DFT (LDA) gives Zn substituting for In (site 2 of 2) in Sc9In3N2 (P-3m1) (1 in 6) a density of states within about 0.4 eV of the Fermi level of 0.773 states/eV per atom.
BEEF-vdW gives an Ag-for-Mg substitution in Mg₄Bi₃ (I-43d, #220) (6.25% Ag doping) a density of states within about 0.4 eV of the Fermi level of 0.362 states/eV per atom.
TM predicts that Co5Te6 (R-3) has a density of states within about 0.4 eV of the Fermi level of 0.725 states/eV per atom.
optB88-vdW gives BaSrZnAl (R3m, #160) a density of states within about 0.4 eV of the Fermi level of 0.972 states/eV per atom.
WC predicts that ZrGaAl₂ (P4/mmm, #123) has a density of states within about 0.4 eV of the Fermi level of 0.443 states/eV per atom.
DFT-PBEsol gives MoNi2Si3 (Pmc21) a density of states within about 0.4 eV of the Fermi level of 0.263 states/eV per atom.
DFT-r2SCAN predicts that a Cd-for-Al substitution in GaAl₂C (P6₃/mmc, #194) (1 of 36 replaced) has a density of states within about 0.4 eV of the Fermi level of 0.235 states/eV per atom.
optPBE-vdW predicts that a Be-for-Co substitution in α′-CoFe (1 of 16 replaced) has a density of states within about 0.4 eV of the Fermi level of 0.917 states/eV per atom, a spin polarisation near the Fermi level of -66.28 %, a net spin moment of the cell of 68.83 μB and a largest spin moment on one atom of 2.719 μB.
r²SCAN+D3(BJ) predicts that a Ti-for-Bi substitution (site 2 of 2) in CuBi₄Te₇ (P-3m1, #164) (1 of 12 replaced) has a density of states within about 0.4 eV of the Fermi level of 0.492 states/eV per atom.
DFT (LDA) predicts that a Cd-for-Y substitution in YB₄ (P4/mbm, #127) (1 of 8 replaced) has a density of states within about 0.4 eV of the Fermi level of 0.127 states/eV per atom.
HISS gives a Li-for-Ag substitution in Ag₃Sn (Pm-3m, #221) (1 of 24 replaced) (remark: doubtful) a density of states within about 0.4 eV of the Fermi level of 0.241 states/eV per atom.
DFT-r2SCAN predicts that a neutral H interstitial defect in ordered CdS₀.₂₅Se₀.₇₅ (C2/m, #12) (supercell of 32 atoms) has a density of states within about 0.4 eV of the Fermi level of 0.070 states/eV per atom.